We ran rigid-ion Morse (force field) on corundum-type Cr2O3 (biaxially strained by +1% in the (0001) plane) and found that its E(ε) − E(0) is 2.452 meV/atom and its half-trace of the in-plane stress tensor (compression negative) is 3.971 GPa.

We ran PBE on Zn2SeTe (P3m1) (+3% uniaxial strain along [0001], other dimensions held) and found that its E(ε) − E(0) is 6.485 meV/atom and its uniaxial normal stress (compression negative) is 2.720 GPa.